Formula  Symmetry  Method  Volume per atom [Å^3/atom]
LiGa3  P42/mnm  r2SCAN  17.4
CsCu2Au3  P6/mmm  r2SCAN  21.0
KBaInMoO6  F-43m  r2SCAN  13.6
GeSiTe3  R3m  r2SCAN+rVV10  27.5
AgMg2ScS4  Cmmm  r2SCAN+rVV10  18.4
Cs4AgCl3  Pm-3m  r2SCAN  45.5
PoSe2  P-3m1  optB86b-vdW  28.8
Mo7Tc  Im-3m  r2SCAN  15.5
ordered In0.75GaAl0.25Se3S2  P1  r2SCAN+rVV10  24.9
IrBe2  I4/mmm  rev-vdW-DF2  10.1
Ga2OF4  P-1  r2SCAN+rVV10  10.6
BaTiV2O6  Cmc21  r2SCAN+U  14.5
NH4Ga3F9  P63mc  r2SCAN  10.6
InMoO2  R-3m  r2SCAN+U  14.6
CdAl2Te4  Pmm2  r2SCAN+rVV10  32.4
Na2Ca(PO4)F  P21/c  r2SCAN  12.7